Calculated properties

* CdInAsS [No. 160]: r2SCAN+rVV10, harmonic lowest optical phonon at Γ (negative if imaginary) by r2SCAN 41 cm⁻¹, highest phonon at Γ without the LO shift by r2SCAN 278 cm⁻¹, lowest phonon among the waves that double the cell (negative if imaginary) by r2SCAN 31 cm⁻¹, top of the phonon spectrum by r2SCAN 314 cm⁻¹, mean phonon frequency by r2SCAN 159 cm⁻¹, ratio of the lowest phonon gap's upper edge to its lower (1 if there is no gap) by r2SCAN 1.24
* Si53C [No. 216]: r2SCAN, harmonic lowest optical phonon at Γ (negative if imaginary) by r2SCAN 110 cm⁻¹, highest phonon at Γ without the LO shift by r2SCAN 577 cm⁻¹, most imaginary phonon (negative, or 0 if there is none) by r2SCAN 0 cm⁻¹, top of the phonon spectrum by r2SCAN 579 cm⁻¹, mean phonon frequency by r2SCAN 342 cm⁻¹, ratio of the lowest phonon gap's upper edge to its lower (1 if there is no gap) by r2SCAN 1.1
* BaLaMgRuO6 [No. 82]: harmonic phonons (r2SCAN, with PBEsol+U's Born charges) lowest optical phonon at Γ (negative if imaginary) by r2SCAN -44 cm⁻¹, highest phonon at Γ without the LO shift by r2SCAN 728 cm⁻¹, lowest phonon among the waves that double the cell (negative if imaginary) by r2SCAN 44 cm⁻¹, most imaginary phonon (negative, or 0 if there is none) by r2SCAN -44 cm⁻¹, top of the phonon spectrum by r2SCAN 728 cm⁻¹
* Sr2SnSe4 [Ama2]: r2SCAN, harmonic lowest optical phonon at Γ (negative if imaginary) by r2SCAN 26 cm⁻¹, highest phonon at Γ without the LO shift by r2SCAN 246 cm⁻¹, lowest phonon among the waves that double the cell (negative if imaginary) by r2SCAN 12 cm⁻¹, most imaginary phonon (negative, or 0 if there is none) by r2SCAN 0 cm⁻¹, top of the phonon spectrum by r2SCAN 255 cm⁻¹, mean phonon frequency by r2SCAN 120 cm⁻¹